{"formula": "tetragonal GaPSe₄(100) surface", "sg": "No. 82", "case": "9.0 Å thick film", "xc": "PBE", "surface formation energy [J/m²]": 0.26}
{"formula": "orthorhombic TiMoN(110) surface", "sg": "No. 74", "case": "7.4 Å thick film", "xc": "PET-OMat-S (machine-learned potential)", "surface formation energy [J/m²]": 2.46}